* NiCoGe(110) slab (Pmc2_1), 10.0 Å thick: r2SCAN surface energy per unit area 1.55 J m-2
* InSrClBr2(010) slab (P2_1/m), 11.8 Å thick: PBEsol surface energy per unit area 0.20 J m-2